DFT results

* Hf4RhNi (F-43m, no. 216): GGA-PBE net moment 0.00 μB/atom